Simulation summary

Crystal  Symmetry  System  Method  Result
Ba1 O9 Pb2 Zr3  C2  -  hybrid DFT (HSE06)  calculated E_g 4.75 eV
Cl4 Ta1  C2/m  Sb_{Ta} defect, on 1 of 12 sublattice sites  r²SCAN+D3(BJ)  calculated widest gap in the density of states around E_F 1.149 eV; calculated HOMO-LUMO energy gap ΔE_HL 1.149 eV
Ge1 Ni1 Zr1  P4/nmm  (001)-oriented surface, 12.8 Å slab  r²SCAN+rVV10  surface energy σ 1.76 J/m2
Au3 In1 Sc4  R-3m  v_{Au}[0] defect (14-fold site), 32-atom cell, chemical potentials of the pure elements  DFT (r2SCAN)  defect formation enthalpy ΔH_f 2.28 eV